First-principles data

| Crystal | System | Method | Bader charge of reacting Hf (TS) [e] | Bader charge of reacting O (TS) [e] | Bader charge of reacting W (TS) [e] | Bader charge of reacting Cl (TS) [e] |
|---|---|---|---|---|---|---|
| bare monoclinic HfO2(-111) | reaction WCl5 → WCl4* + Cl* (dissociative adsorption), 1.31 nm² cell | r2SCAN+rVV10 | 2.70 | -1.11 | 2.40 | -0.68 |